DFT-r2SCAN run on Au3Ag12Cu (P4/mmm), Pd incorporated on the Ag sublattice (Pd_Ag) (site 1 of 5), 1 in 24 finished: substitution energy = -0.33 eV
DFT-HSE06 run on Hf2Cr3Mn (R-3m), Zr incorporated on the Hf sublattice (Zr_Hf), 1 in 8 finished: substitution energy = 0.20 eV
PET-MAD-S 1.6 (machine-learned potential) run on Ta2Si (I4/mcm), Cu incorporated on the Si sublattice (Cu_Si), 1 in 8 finished: substitution energy = 1.66 eV
r2SCAN+SOC run on Ti2CuSn (P4/mmm), Pt incorporated on the Cu sublattice (Pt_Cu), 1 in 8 (remark: doubtful: it includes the strain energy of another functional's geometry) finished: substitution energy = -1.52 eV
DFT-PBEsol run on BaPtZn (P63/mmc), Rb substituting for Ba, 1 in 8 finished: substitution energy = 1.61 eV
SCAN run on γ′-TaCo3, Re incorporated on the Ta sublattice (Re_Ta), 1 in 8 (remark: doubtful: it includes the strain energy of another functional's geometry) finished: substitution energy = 1.18 eV
DFT-r2SCAN run on Sc4Ge2Sb (I-42d), Ga incorporated on the Sb sublattice (Ga_Sb), 1 in 4 finished: substitution energy = 0.82 eV
DFT-HSE06 run on CaV2O5 (P2_1/m), Se incorporated on the O sublattice (Se_O) (next to 3 V), 1 in 20 finished: substitution energy = 4.79 eV
r2SCAN+rVV10 run on Co8Si (I4/mmm), Fe incorporated on the Co sublattice (Fe_Co) (next to 11 Co and 1 Si), 1 in 24 (remark: doubtful: it includes the strain energy of another functional's geometry) finished: substitution energy = -0.04 eV
DFT-r2SCAN run on InGa5AsSb5 (P3m1), P incorporated on the Sb sublattice (P_Sb) (site 1 of 5), 1 in 20 finished: substitution energy = -0.11 eV
SevenNet-0 (machine-learned potential) run on Ca3LaPt8 (Cm), Y substituting for Ca (next to 4 Ca and 12 Pt), 1 in 9 finished: substitution energy = -0.53 eV
mBEEF run on ordered In0.75Ga0.25P0.25Sb0.75 (R3m), Si incorporated on the P sublattice (Si_P), 1 in 4 (remark: doubtful: it includes the strain energy of another functional's geometry) finished: substitution energy = 1.17 eV
PET-MAD-S 1.6 (machine-learned potential) run on Mg2Ir5B2As (P4/mbm), Ga incorporated on the B sublattice (Ga_B), 1 in 12 finished: substitution energy = 1.68 eV
DFT-HSE06 run on ordered Sc0.125Ga0.625Al0.25N (Cm), Si incorporated on the Ga sublattice (Si_Ga) (site 5 of 5), 1 in 10 finished: substitution energy = 1.03 eV
PET-OMat-S (machine-learned potential) run on hexagonal V5Si3, Nb incorporated on the vanadium sublattice (Nb_V) (15-fold site), 1 in 20 finished: substitution energy = -0.23 eV
DFT-r2SCAN run on InAl4BAs6 (P3m1), Ge incorporated on the As sublattice (Ge_As) (site 4 of 6), 1 in 24 finished: substitution energy = 1.56 eV
DFT (LDA) run on Ga3Al2N4P (Cm), Hg substituting for Al (site 1 of 2), 1 in 6 (remark: doubtful: it includes the strain energy of another functional's geometry) finished: substitution energy = 4.65 eV
PET-MAD-S 1.6 (machine-learned potential) run on Mg2CuAl (P4mm), Zn incorporated on the Mg sublattice (Zn_Mg) (next to 1 Al, 4 Cu and 8 Mg), 1 in 16 finished: substitution energy = 0.05 eV
rev-vdW-DF2 run on Nb7Au (P4/mmm), Ta incorporated on the Nb sublattice (Ta_Nb) (site 3 of 3), 1 in 28 (remark: doubtful: it includes the strain energy of another functional's geometry) finished: substitution energy = 0.01 eV
DFT-PBEsol run on Y6AuAg5 (P2/m), Ca incorporated on the Y sublattice (Ca_Y) (14-fold site), 1 in 12 finished: substitution energy = 0.09 eV
DFT (LDA) run on ZrOTe (P4/nmm), Sb incorporated on the Te sublattice (Sb_Te), 1 in 8 (remark: doubtful: it includes the strain energy of another functional's geometry) finished: substitution energy = 1.27 eV
PET-MAD-S 1.6 (machine-learned potential) run on LaIrAl6 (P4/mmm), Zn substituting for Al (9-fold site), 1 in 24 finished: substitution energy = 0.61 eV
DFT-PBEsol run on Sc4IrCo2 (R-3m), Al substituting for Co, 1 in 8 finished: substitution energy = -0.14 eV
DFT-r2SCAN run on Hf2V3Pt (R-3m), Pd incorporated on the Pt sublattice (Pd_Pt), 1 in 4 finished: substitution energy = 1.46 eV
DFT-r2SCAN run on Nb5Te4 (I4/m), Bi incorporated on the Nb sublattice (Bi_Nb) (12-fold site), 1 in 15 finished: substitution energy = 2.14 eV
PET-MAD-S 1.6+D3(BJ) (machine-learned potential) run on ordered In0.625Al0.375P0.625As0.375 (P3m1), Te incorporated on the As sublattice (Te_As) (site 1 of 3), 1 in 9 finished: substitution energy = 0.18 eV
DFT-r2SCAN run on TiCoGe (P31m), Ru substituting for Ge (next to 3 Co and 6 Ti), 1 in 9 (remark: doubtful: the reference from which the result counts may be unsound) finished: substitution energy = 1.42 eV
r2SCAN+SOC run on Ca2Cu4GeAs3 (C222), Pb incorporated on the As sublattice (Pb_As) (4-fold site), 1 in 9 (remark: doubtful: it includes the strain energy of another functional's geometry) finished: substitution energy = 1.03 eV
DFT-HSE06 run on La2TiIr3Si4 (C222), Zn substituting for Si (site 2 of 3), 1 in 12 finished: substitution energy = 1.41 eV
SevenNet-l3i5 (machine-learned potential) run on InCr4CoSe8 (I-4m2), As substituting for Se (next to 3 Cr and 1 In), 1 in 16 finished: substitution energy = 0.93 eV
AM05 run on Mn3SnGe2 (P6/mmm), Pb incorporated on the Sn sublattice (Pb_Sn), 1 in 6 (remark: doubtful: it includes the strain energy of another functional's geometry) finished: substitution energy = 0.84 eV
SevenNet-0 (machine-learned potential) run on Ga6Al2N3As5 (P1), P substituting for N (site 2 of 3), 1 in 6 finished: substitution energy = -0.32 eV